Simulation summary

Calculations on NiMnLa2O6(010) (P2_1/c, no. 14) (d_slab = 10.8 Å) with r²SCAN+rVV10 yield an ionisation energy of 5.5 eV.
With PBEsol, we obtain for NiInO3(11-20) (R3c, no. 161) (d_slab = 5.2 Å) an ionisation energy of 6.0 eV.